Calculated properties

- Bi(0001)/TiO2(101) (anatase structure): r2SCAN+rVV10 interlayer distance at the interface 2.43 angstrom
- CoAl(110)/Pb-terminated PbTiO3(100) (tetragonal perovskite structure): r2SCAN+rVV10 (remark: the interface didn't stay intact) interlayer distance at the interface 1.62 angstrom
- Ni(001) on KCl(001) (rock salt structure): r2SCAN+rVV10 interlayer distance at the interface 2.52 angstrom
- Co(0001) on RuSi(110) (caesium chloride structure): r2SCAN+rVV10 interlayer distance at the interface 2.04 angstrom
- In(101)/YTaO4(−111) (M′-fergusonite structure): r2SCAN+rVV10 interlayer distance at the interface 2.32 angstrom
- Ir(111)/C-terminated WC(0001) (tungsten carbide structure): r2SCAN+rVV10 interlayer distance at the interface 1.45 angstrom
- Sn(100) on LaGaO3(120) (orthorhombic perovskite structure): r2SCAN+rVV10 interlayer distance at the interface 2.11 angstrom
- Na(110)/GaN(11−20) (wurtzite structure): r2SCAN+rVV10 interlayer distance at the interface 1.88 angstrom
- Au(111)/MgSiN2(010) (β-NaFeO2 structure): r2SCAN+rVV10 interlayer distance at the interface 2.14 angstrom
- Sc(0001) on BaO(001) (rock salt structure): r2SCAN+rVV10 interlayer distance at the interface 2.34 angstrom
- RuAl(110) on SnO(001) (litharge structure): r2SCAN+rVV10 interlayer distance at the interface 2.39 angstrom
- Al3Sc(111)/Al2O3(01−12) (corundum structure): r2SCAN+rVV10 interlayer distance at the interface 1.95 angstrom
- Rh(111)/LaInO3(010) (orthorhombic perovskite structure): r2SCAN+rVV10 interlayer distance at the interface 1.75 angstrom
- TiAl(101)/HfSiO4(100) (zircon structure): r2SCAN+rVV10 interlayer distance at the interface 1.68 angstrom
- Ni(001)/CdF2(111) (fluorite structure): r2SCAN+rVV10 interlayer distance at the interface 1.69 angstrom
- Ir(001)/LaScO3(100) (orthorhombic perovskite structure): r2SCAN+rVV10 interlayer distance at the interface 1.58 angstrom
- Be(0001)/MgF2(100) (rutile structure): r2SCAN+rVV10 interlayer distance at the interface 2.99 angstrom
- Ir(001)/TiO2-terminated BaTiO3(001) (cubic perovskite structure): r2SCAN+rVV10 interlayer distance at the interface 1.80 angstrom
- Ir(001)/Si2N2O(010) (sinoite structure): r2SCAN+rVV10 interlayer distance at the interface 1.60 angstrom
- Cd(0001)/Sr-terminated SrSnO3(010) (orthorhombic perovskite structure): r2SCAN+rVV10 interlayer distance at the interface 2.91 angstrom
- Rh(111)/HfO2(210) (polar orthorhombic hafnia structure): r2SCAN+rVV10 interlayer distance at the interface 1.86 angstrom
- TiAl(101)/OsO2(110) (rutile structure): r2SCAN+rVV10 interlayer distance at the interface 0.85 angstrom
- Ag(001)/BaO-terminated BaSnO3(001) (cubic perovskite structure): r2SCAN+rVV10 interlayer distance at the interface 2.71 angstrom
- Au(001)/C(001) (diamond structure): r2SCAN+rVV10 interlayer distance at the interface 1.95 angstrom